DFT results

crystal; system; method; remark; result
H-terminated Si(100)-(2×1), one H per dimer atom, with 0.8 HF per nm² adsorbed; reaction HF(g) → HF(surface, split or whole), lateral cell area of 1.18 nm²; RPBE//r²SCAN+rVV10; "r2SCAN+rVV10 missed its lab check on metals; a rebuilt layer, which a real surface needn't reach"; avg. reaction energy, zero to current coverage -0.74 eV
Al(100) surface carrying 3.1 adsorbed chlorine atoms per nm², with no termination before adsorption; reaction HCl(g) → Cl(surface) + 1/2 H2(g), lateral cell area of 1.27 nm²; RPBE//r²SCAN+rVV10; "r2SCAN+rVV10 missed its lab check; a rebuilt layer, which a real surface needn't reach"; avg. reaction energy, zero to current coverage -1.05 eV
Cu(111) surface carrying 18.2 adsorbed nitrogen atoms per nm², with no termination before adsorption; reaction 1/2 N2(g) → N(surface), lateral cell area of 0.66 nm²; rev-vdW-DF2//r²SCAN+rVV10; "r2SCAN+rVV10 missed its lab check; a rebuilt layer, which a real surface needn't reach"; "avg. reaction energy, zero to current coverage 1.17 eV; mean reaction energy between 13.7 nm⁻² and this coverage 1.35 eV"
surface formed by adsorbing HF on bare AlN(10-10) at an areal density of 6.5 nm⁻²; reaction HF(g) → HF(surface, split or whole), lateral cell area of 0.93 nm²; r²SCAN+rVV10; not checked against measurements; "avg. reaction energy, zero to current coverage -3.69 eV; mean reaction energy between 4.3 nm⁻² and this coverage -3.44 eV"
initially clean m-HfO2(-111) after O → 2 Cl exchange at 5.3 O sites per nm²; reaction O(surface) + Cl2(g) → 2 Cl(surface) + 1/2 O2(g), lateral cell area of 1.31 nm²; RPBE//r²SCAN+rVV10; "not checked against measurements; a rebuilt layer, which a real surface needn't reach"; avg. reaction energy, zero to current coverage 0.14 eV
initially bare InP(110), after adsorbing 10.9 F per nm²; reaction HF(g) → F(surface) + 1/2 H2(g), 1.47 nm² cell; HSE06//r²SCAN+rVV10; "r2SCAN+rVV10 missed its lab check on metals; a rebuilt layer, which a real surface needn't reach"; avg. reaction energy, zero to current coverage -0.46 eV
initially bare Si0.5Ge0.5(100), with buckled dimers (p(2×2)), after adsorbing 6.5 HF per nm²; reaction HF(g) → HF(surface, split or whole), lateral cell area of 1.23 nm²; rev-vdW-DF2//r²SCAN+rVV10; "r2SCAN+rVV10 missed its lab check on metals; a rebuilt layer, which a real surface needn't reach; one random arrangement of the alloy"; "avg. reaction energy, zero to current coverage -1.85 eV; mean reaction energy between 4.9 nm⁻² and this coverage -1.20 eV"
initially clean β-Si3N4(10-10) with 2.3 N/nm² replaced by Cl (3 Cl per N); reaction N(surface) + 3/2 Cl2(g) → 3 Cl(surface) + 1/2 N2(g), lateral cell area of 1.32 nm²; rev-vdW-DF2//r²SCAN+rVV10; "not checked against measurements; a rebuilt layer, which a real surface needn't reach"; avg. reaction energy, zero to current coverage -6.37 eV
surface formed by adsorbing HF on bare GaAs(110) at an areal density of 6.7 nm⁻²; reaction HF(g) → HF(surface, split or whole), lateral cell area of 1.35 nm²; RPBE//r²SCAN+rVV10; r2SCAN+rVV10 missed its lab check on metals; "avg. reaction energy, zero to current coverage -0.47 eV; mean reaction energy between 4.4 nm⁻² and this coverage -0.19 eV"
rearranged form of fluorinated rutile TiO2(110), with terminal F and bridging F, after adsorbing 1.7 HF per nm²; reaction HF(g) → HF(surface, split or whole), 1.15 nm² cell; r²SCAN+rVV10; "not checked against measurements; a rebuilt layer, which a real surface needn't reach; sensitive to the slab's thickness"; "avg. reaction energy, zero to current coverage -0.96 eV; mean reaction energy between 0.9 nm⁻² and this coverage -0.85 eV"